Computed values

We ran TM on tetragonal YCr2Si2 (I4/mmm) ((001) plane strained biaxially by -2%) and found that its volume is 15.5 Å³ per atom.
When monoclinic Hg4Mg2SeTe5 (Cm) is calculated with r²SCAN, the electron effective mass is 0.04 electron masses.